DFT results

Calculations on SrBeAsH (P3m1, no. 156) with PBEsol+D3(BJ) yield a hole effective mass (harmonic mean over directions) of 1.644 m_0. With DFT-HSE06, we obtain for KRbLi2Te2 (P4mm, no. 99) (remark: doubtful) a hole effective mass (harmonic mean over directions) of 0.803 m_0. Calculations on Nb2VGa3F18 (P-1, no. 2) with WC (remark: doubtful) yield a hole effective mass (harmonic mean over directions) of 1.034 m_0. Calculations on Zn6Se4TeS (C222, no. 21) with DFT (LDA) yield a hole effective mass (harmonic mean over directions) of 0.233 m_0.